{"formula": "a-InZnO (In:Zn = 5:1)", "case": "Zn atom (bonded to 4 O; 3.37 Å from the defect) at interstitial H (charge -1; as a hydroxyl; nearest metals In at 2.6 Å, In at 3.0 Å, In at 3.0 Å, In at 3.3 Å and In at 3.3 Å)", "xc": "r2SCAN", "remark": "such values missed their lab check; a learned potential made the glass; the structure isn't a minimum in HSE06; it may ionize in a larger cell; metals trap two of the electrons, and in HSE06 such forms are almost never as stable as charge +1; includes a lasting rearrangement of the glass", "QCC C_Q for Zn-67 [MHz]": -21.7, "asymmetry parameter of the nuclear quadrupole interaction": 0.56}
{"formula": "amorphous In-Ga-Zn-O (In:Ga:Zn = 1:2:1)", "case": "Zn atom (bonded to 4 O; to 3 O without the defect; 2.72 Å from the defect) at an O vacancy holding two H (charge +2; as one H on metal and a hydroxyl; the missing O was bonded to 2 Ga and 1 Zn; nearest metals Ga at 1.7 Å, Zn at 2.1 Å, Ga at 2.9 Å, Ga at 3.1 Å and Zn at 3.3 Å)", "xc": "r2SCAN", "remark": "such values missed their lab check; a learned potential made the glass; includes a lasting rearrangement of the glass", "QCC C_Q for Zn-67 [MHz]": 36.2, "asymmetry parameter of the nuclear quadrupole interaction": 0.48}
{"formula": "amorphous In-Ga-Zn oxide (In:Ga:Zn = 2:1:3)", "case": "Zn atom (bonded to 4 O; 3.99 Å from the defect) at an O vacancy holding one H (charge -1; as H on metal; the missing O was bonded to 2 In, 1 Ga and 1 Zn; nearest metals In at 2.0 Å, In at 2.2 Å, Zn at 2.5 Å, Ga at 3.0 Å and Zn at 3.1 Å)", "xc": "r2SCAN", "remark": "such values missed their lab check; a learned potential made the glass; metals trap two of the electrons, and in HSE06 such forms are almost never as stable as charge +1", "QCC C_Q for Zn-67 [MHz]": -15.0, "asymmetry parameter of the nuclear quadrupole interaction": 0.13}
{"formula": "amorphous In-Ga-Zn-O (In:Ga:Zn = 1:1:2)", "case": "Zn atom (bonded to 4 O; 3.42 Å from the defect) at interstitial H (charge -1; as H on metal; nearest metals Zn at 1.7 Å, Ga at 1.7 Å, Zn at 2.6 Å, Ga at 3.2 Å and In at 3.3 Å)", "xc": "HSE06 on r2SCAN geometries", "remark": "such values missed their lab check; a learned potential made the glass; usually not the lowest form at this charge; includes a lasting rearrangement of the glass", "QCC C_Q for Zn-67 [MHz]": -19.3}
{"formula": "a-GaZnO (Ga:Zn = 1:2)", "case": "Zn atom (bonded to 4 O; 3.60 Å from the defect) at interstitial H (charge +1; as a hydroxyl; nearest metals Zn at 2.4 Å, Ga at 2.4 Å, Zn at 2.5 Å, Zn at 2.7 Å and Ga at 2.9 Å)", "xc": "LAK on r2SCAN geometries", "remark": "such values missed their lab check; a learned potential made the glass", "QCC C_Q for Zn-67 [MHz]": 25.0}
{"formula": "amorphous In-Ga-Zn-O (In:Ga:Zn = 1:3:6)", "case": "Zn atom (bonded to 5 O; 3.50 Å from the defect) at interstitial H (charge -1; as a hydroxyl; nearest metals Zn at 2.3 Å, Zn at 2.3 Å, Zn at 2.6 Å, Zn at 2.7 Å and In at 2.8 Å)", "xc": "HSE06 on r2SCAN geometries", "remark": "such values missed their lab check; a learned potential made the glass; metals trap two of the electrons, and in HSE06 such forms are almost never as stable as charge +1; the sign means little, as η is near 1", "QCC C_Q for Zn-67 [MHz]": -5.4}
{"formula": "amorphous Ga-Zn oxide (Ga:Zn = 1:1)", "case": "Zn atom (bonded to 3 O and 1 H; to 4 O without the defect; 1.69 Å from the defect) at interstitial H (charge -1; as H on metal; nearest metals Zn at 1.6 Å, Zn at 1.7 Å, Ga at 3.2 Å, Ga at 3.2 Å and Ga at 3.5 Å)", "xc": "r2SCAN", "remark": "such values missed their lab check; a learned potential made the glass; usually not the lowest form at this charge; includes a lasting rearrangement of the glass", "QCC C_Q for Zn-67 [MHz]": 10.6, "asymmetry parameter of the nuclear quadrupole interaction": 0.68}
{"formula": "amorphous In-Ga-Zn oxide (In:Ga:Zn = 5:1:6)", "case": "Zn atom (bonded to 4 O; 2.70 Å from the defect) at an O vacancy holding two H (charge 0; as two H on metals; the missing O was bonded to 1 In and 2 Zn; nearest metals Zn at 1.9 Å, In at 2.1 Å, Zn at 2.1 Å, Zn at 2.8 Å and Zn at 3.0 Å)", "xc": "LAK on r2SCAN geometries", "remark": "such values missed their lab check; a learned potential made the glass; includes a lasting rearrangement of the glass", "QCC C_Q for Zn-67 [MHz]": 33.4}
{"formula": "a-InZnO (In:Zn = 1:1)", "case": "Zn atom (bonded to 4 O; 3.56 Å from the defect) at interstitial H (charge -1; as H on metal; nearest metals In at 1.8 Å, In at 1.9 Å, Zn at 2.9 Å, Zn at 3.0 Å and Zn at 3.2 Å)", "xc": "HSE06 on r2SCAN geometries", "remark": "such values missed their lab check; a learned potential made the glass; usually not the lowest form at this charge", "QCC C_Q for Zn-67 [MHz]": 23.8}
{"formula": "a-InZnO (In:Zn = 1:3)", "case": "Zn atom (bonded to 5 O at 1.97 to 2.29 Å), quenched structure 7, no defects", "xc": "r2SCAN with semicore states", "remark": "such values missed their lab check; a learned potential made the glass", "QCC C_Q for Zn-67 [MHz]": -21.4}
{"formula": "a-InZnO (In:Zn = 1:2)", "case": "Zn atom (neighbours O at 1.92, 2.01, 2.14 and 2.25 Å; H at 1.69 Å; nearest metal Zn at 2.80 Å; 1.69 Å from the defect) at an O vacancy holding one H (charge +1; as H on metal; the missing O was bonded to 1 In and 3 Zn; nearest metals Zn at 1.7 Å, Zn at 2.0 Å, Zn at 2.3 Å, In at 2.8 Å and In at 3.1 Å)", "xc": "LAK on r2SCAN geometries", "remark": "such values missed their lab check; a learned potential made the glass; includes a lasting rearrangement of the glass", "QCC C_Q for Zn-67 [MHz]": -23.1, "asymmetry parameter of the nuclear quadrupole interaction": 0.62}
{"formula": "a-GaZnO (Ga:Zn = 1:5)", "case": "Zn atom (bonded to 4 O; 3.04 Å from the defect) at interstitial H (charge -1; as H on metal; nearest metals Zn at 1.7 Å, Zn at 2.0 Å, Zn at 2.4 Å, Zn at 2.5 Å and Zn at 2.9 Å)", "xc": "HSE06 on r2SCAN geometries", "remark": "such values missed their lab check; a learned potential made the glass; usually not the lowest form at this charge; the sign means little, as η is near 1", "QCC C_Q for Zn-67 [MHz]": -22.2}
{"formula": "a-GaZnO (Ga:Zn = 2:1)", "case": "Zn atom (bonded to 5 O; to 6 O without the defect; 3.86 Å from the defect) at an O vacancy (charge +2; the missing O was bonded to 2 Ga and 2 Zn; nearest metals Ga at 2.1 Å, Ga at 2.3 Å, Zn at 2.4 Å, Zn at 2.7 Å and Ga at 3.6 Å)", "xc": "r2SCAN", "remark": "such values missed their lab check; a learned potential made the glass", "QCC C_Q for Zn-67 [MHz]": 20.6, "asymmetry parameter of the nuclear quadrupole interaction": 0.45}
{"formula": "amorphous In-Ga-Zn-O (In:Ga:Zn = 1:1:4)", "case": "Zn atom (bonded to 4 O; 3.12 Å from the defect) at an O vacancy with one H 3.0 Å away (charge -1; as H on metal; the missing O was bonded to 1 In and 2 Zn; the metals nearest to the vacant site are In at 1.5 Å, Zn at 1.7 Å, Zn at 2.6 Å, Ga at 3.1 Å and Zn at 3.1 Å)", "xc": "LAK on r2SCAN geometries", "remark": "such values missed their lab check; a learned potential made the glass; metals trap two of the electrons, and in HSE06 such forms are almost never as stable as charge +1", "QCC C_Q for Zn-67 [MHz]": 22.9}
{"formula": "a-InZnO (In:Zn = 1:5)", "case": "Zn atom (bonded to 4 O; 3.43 Å from the defect) at an O vacancy holding one H (charge +1; as H on metal; the missing O was bonded to 1 In and 3 Zn; nearest metals In at 2.0 Å, Zn at 2.1 Å, Zn at 2.3 Å, Zn at 3.1 Å and Zn at 3.2 Å)", "xc": "r2SCAN", "remark": "such values missed their lab check; a learned potential made the glass", "QCC C_Q for Zn-67 [MHz]": -6.9, "asymmetry parameter of the nuclear quadrupole interaction": 0.72}
{"formula": "amorphous InGaZnO4", "case": "Zn atom (with a share of the trapped electrons; neighbours O at 1.94, 2.02 and 2.11 Å; nearest metal Ga at 2.58 Å; 1.56 Å from the defect) at an O vacancy with one H 2.3 Å away (charge -1; as H on metal; the missing O was bonded to 1 In and 2 Ga; the metals nearest to the vacant site are Ga at 1.5 Å, Zn at 1.6 Å, Zn at 2.3 Å, Ga at 2.5 Å and Ga at 3.0 Å)", "xc": "LAK on r2SCAN geometries", "remark": "such values missed their lab check; a learned potential made the glass; metals trap two of the electrons, and in HSE06 such forms are almost never as stable as charge +1", "QCC C_Q for Zn-67 [MHz]": -15.9, "asymmetry parameter of the nuclear quadrupole interaction": 0.82}
{"formula": "amorphous In-Ga-Zn-O (In:Ga:Zn = 2:1:2)", "case": "Zn atom (bonded to 4 O at 1.91 to 2.08 Å), quenched structure 6, no defects", "xc": "LAK on r2SCAN geometries", "remark": "such values missed their lab check; a learned potential made the glass", "QCC C_Q for Zn-67 [MHz]": 18.8}
{"formula": "amorphous In-Ga-Zn oxide (In:Ga:Zn = 4:1:1)", "case": "Zn atom (bonded to 4 O at 1.94 to 2.05 Å), defect-free, quenched sample 7", "xc": "r2SCAN with semicore states", "remark": "such values missed their lab check; a learned potential made the glass", "QCC C_Q for Zn-67 [MHz]": 15.9}
{"formula": "amorphous In-Ga-Zn-O (In:Ga:Zn = 2:3:1)", "case": "Zn atom (bonded to 5 O; 2.32 Å from the defect) at interstitial H (charge +1; as a hydroxyl; nearest metals Zn at 2.3 Å, Zn at 2.4 Å, Ga at 2.4 Å, Ga at 2.5 Å and In at 3.0 Å)", "xc": "r2SCAN", "remark": "such values missed their lab check; a learned potential made the glass", "QCC C_Q for Zn-67 [MHz]": 16.0, "asymmetry parameter of the nuclear quadrupole interaction": 0.32}
{"formula": "amorphous In-Ga-Zn-O (In:Ga:Zn = 3:2:1)", "case": "Zn atom (bonded to 5 O; 2.54 Å from the defect) at interstitial H (charge +1; as a hydroxyl; nearest metals Ga at 2.4 Å, Zn at 2.5 Å, Ga at 2.8 Å, Zn at 2.9 Å and Ga at 3.1 Å)", "xc": "r2SCAN", "remark": "such values missed their lab check; a learned potential made the glass", "QCC C_Q for Zn-67 [MHz]": -11.8, "asymmetry parameter of the nuclear quadrupole interaction": 0.70}
{"formula": "a-InZnO (In:Zn = 2:1)", "case": "Zn atom (neighbours O at 1.97, 1.99, 2.05, 2.09 and 2.43 Å; nearest metal In at 2.91 Å; 3.1 Å from the defect) at an O vacancy (charge +2; the missing O was bonded to 2 In and 1 Zn; nearest metals Zn at 1.5 Å, In at 2.1 Å, Zn at 2.7 Å, In at 2.9 Å and Zn at 3.1 Å)", "xc": "r2SCAN", "remark": "such values missed their lab check; a learned potential made the glass; the sign means little, as η is near 1", "QCC C_Q for Zn-67 [MHz]": -15.2, "asymmetry parameter of the nuclear quadrupole interaction": 0.92}
{"formula": "amorphous In-Ga-Zn-O (In:Ga:Zn = 2:1:1)", "case": "Zn atom (bonded to 4 O; 3.10 Å from the defect) at interstitial H (charge +1; as a hydroxyl; nearest metals Ga at 2.4 Å, Ga at 2.6 Å, Ga at 2.8 Å, In at 3.1 Å and Zn at 3.1 Å)", "xc": "r2SCAN", "remark": "such values missed their lab check; a learned potential made the glass", "QCC C_Q for Zn-67 [MHz]": -28.1, "asymmetry parameter of the nuclear quadrupole interaction": 0.77}
{"formula": "amorphous In-Ga-Zn oxide (In:Ga:Zn = 3:1:1)", "case": "Zn atom (bonded to 5 O; 2.91 Å from the defect) at interstitial H (charge +1; as a hydroxyl; nearest metals In at 2.5 Å, Ga at 2.6 Å, Zn at 2.6 Å, In at 2.6 Å and In at 2.7 Å)", "xc": "LAK on r2SCAN geometries", "remark": "such values missed their lab check; a learned potential made the glass; the sign means little, as η is near 1", "QCC C_Q for Zn-67 [MHz]": -10.4}